Compound & Symmetry & Theory & Bader partial charge averaged over Cs sites [e] & Bader partial charge averaged over Al sites [e] & Bader partial charge averaged over O sites [e] \\
\hline
CsAlO$_{2}$ & Fd-3m & r²SCAN & 0.83 & 2.57 & -1.70 \\